First-principles data

unsupported 6-cation-layer Hf<sub>0.5</sub>Zr<sub>0.5</sub>O<sub>2</sub> (010) slab cleaved from the monoclinic P21/c phase, Hf/Zr in alternate layers, double-sided adsorption, 1 HF per side, cell area 27 Å² / HSE06 on r2SCAN+rVV10 geometries (remark: not checked against measurements; sensitive to the arrangement of H; the k-mesh can miss a band edge) / average ionization potential of the two surfaces: 8.64 eV / electron affinity averaged over both surfaces: 3.08 eV / computed E<sub>gap</sub> (counting any surface states): 5.56 eV
Pca2_1 HfO<sub>2</sub> (010) slab in vacuum (6 cation layers), polar axis along c, under -1.5% biaxial strain, clean surfaces / one-shot HSE06 on r2SCAN+rVV10 orbitals and geometries (remark: not checked against measurements; the k-mesh can miss a band edge) / average ionization potential of the two surfaces: 8.34 eV / electron affinity averaged over both surfaces: 3.01 eV / computed E<sub>gap</sub> (counting any surface states): 5.33 eV